Simulation summary

1. cubic Li2CuGe [F-43m]: r²SCAN net magnetization 0.00 Bohr magnetons per atom